Calculated properties

| Formula | Symmetry | Functional | Remark | Result |
|---|---|---|---|---|
| triclinic C15H15N5O4 | No. 2 | r2SCAN+rVV10 shifted to the HSE06 gap | - | computed optical absorption onset relative to Eg 0.04 eV; photon energy at which the direct absorption coefficient reaches 10 μm⁻¹ 2.13 eV; optical absorption coefficient for vertical transitions at a wavelength of 589 nm 0.00 per μm; limiting efficiency of a 0.5-micrometre-thick solar cell based on the direct absorption spectrum 19.7 % |
| trigonal FrVMo2O8 | No. 164 | r2SCAN+U | - | cell volume per atom 20 Å³ per atom |
| orthorhombic BiRh2O5 | No. 62 | DFT (r2SCAN) | - | Bi 6s projected DOS at the Fermi level (states/eV per Bi atom) 0.10; Bi 6p projected DOS at the Fermi level (states/eV per Bi atom) 0.052; Rh 4d projected DOS at the Fermi level (states/eV per Rh atom) 0.67; O 2p projected DOS at the Fermi level (states/eV per O atom) 0.23 |
| orthorhombic SrMg2ZnF8 | No. 65 | DFT (r2SCAN) | - | non-SOC r2SCAN band gap 6.28 eV |
| triclinic K2PtPu3O12 | No. 1 | DFT (r2SCAN) | - | hole effective density of states (Nv) at 300 K 3.3e+20 cm^-3; E(VB) − E(VB−1) in the spin channel of the valence-band maximum 0.07 eV; energy separation between the spin-up and spin-down valence-band maxima 0.01 eV |
| Sc2Zr2N3 | C2/m | DFT (r2SCAN) | - | interband part of Im ε(ω) at a photon energy of 3 eV 7.8; interband part of Im ε(ω) at a photon energy of 5 eV 5.4 |
| orthorhombic EuRuO4 | No. 60 | hybrid DFT (HSE06) | - | computed direct gap Eg^dir 2.52 eV |
| tetragonal RbMg2Cd2Sb3 | No. 115 | r2SCAN+rVV10 | - | mh* (ab plane) 1.1 m₀; m*h,∥c 0.34 m₀ |
| tetragonal LuCmV2O8 | No. 119 | DFT (r2SCAN) | - | average electron effective mass 1.10 m₀ |
| rhombohedral SrCaNiZn | No. 160 | r2SCAN+rVV10 | - | volume-normalised absorption cross-section of a small spherical particle in water over 400–700 nm 34 μm²/μm³; volume-normalised absorption cross-section of a small spherical particle in water over 700–1350 nm 8.5 μm²/μm³ |
| K2MoAs2O9 | P21/c | r2SCAN with spin–orbit coupling | - | spin-splitting energy ΔE (VB) 0.00 meV; valence-band linear Rashba/Dresselhaus spin-splitting coefficient 0.00 eV Å; conduction-electron spin splitting 0.00 meV; spin-splitting parameter α of the conduction band 0.00 eV Å |
| monoclinic La3Mg7Al4 | No. 12 | DFT (r2SCAN) | - | E_f -0.2 eV per atom |
| cubic CuSbSe | No. 198 | DFT (r2SCAN) | - | 450 nm reflectance 57 %; 550 nm reflectance 49 %; 633 nm reflectance 51 %; 650 nm reflectance 53 % |
| YPdZnGa2 | I-4m2 | DFT (r2SCAN) | - | E_f -0.7 eV per atom |
| hexagonal ThZn2 | No. 191 | DFT (r2SCAN) | - | bulk modulus K 80 GPa |
| monoclinic Ni2Pd4Pt3 | No. 12 | DFT (r2SCAN) | - | Ni 3d projected DOS at the Fermi level (states/eV per Ni atom) 0.77; Pd 4d projected DOS at the Fermi level (states/eV per Pd atom) 0.77; Pt 5d projected DOS at the Fermi level (states/eV per Pt atom) 0.87 |
| monoclinic Rb2NbCl4F2 | No. 12 | r2SCAN+rVV10 | - | average Bader volume of Rb 26.5 Å³; average Bader volume of Nb 11.4 Å³; average Bader volume of Cl 31.6 Å³; average Bader volume of F 17.3 Å³ |
| monoclinic BaCuSnAs2 | No. 12 | r2SCAN+rVV10 | - | DOS at EF with SOC 0.42 per eV per atom |
| La4Pd2Ag5 | P2/m | DFT (r2SCAN) | - | N(EF) 0.67 per eV per atom |
| Sr2Pd2Ga3 | C2/m | DFT (r2SCAN) | - | cell volume per atom 24 Å³ per atom |
| cubic La4Pd12Cu | No. 229 | DFT (r2SCAN) | - | interband part of Im ε(ω) at a photon energy of 0.5 eV 21; interband part of Im ε(ω) at a photon energy of 0.75 eV 13; interband part of Im ε(ω) at a photon energy of 1 eV 6.6; interband part of Im ε(ω) at a photon energy of 1.25 eV 11; interband part of Im ε(ω) at a photon energy of 1.5 eV 16; interband part of Im ε(ω) at a photon energy of 2 eV 16 |
| orthorhombic RbLiNpO3 | No. 63 | DFT (r2SCAN) | - | m*h,∥c 8.4 m₀; hole mass along the a-axis 9.8 m₀ |
| Ge8Se7S | P-1 | r2SCAN+rVV10 | - | elastic stiffness constant C24 0.1 GPa; elastic stiffness constant C25 0.2 GPa; elastic stiffness constant C26 22.1 GPa; elastic stiffness constant C34 0.1 GPa; elastic stiffness constant C35 -0.1 GPa; elastic stiffness constant C36 1.0 GPa |
| hexagonal Hf2PdAl3 | No. 194 | DFT (r2SCAN) | metallic, and in good metals electrons carry most of the heat | ratio of bulk modulus to shear modulus 1.55; longitudinal wave velocity 5.40 km/s; transverse sound velocity 3.18 km/s; vm 3.53 km/s; Debye temperature θD 409 K; κL,min 1.0 W/m-K |